Calculated properties

r²SCAN run on Zr₄Ti₃(415̄0) surface (P6₃/m) finished: surface energy σ = 1.87 J m⁻²
LDA run on ScHf₅N₄(100) surface (C2/m) finished: surface energy σ = 1.89 J m⁻²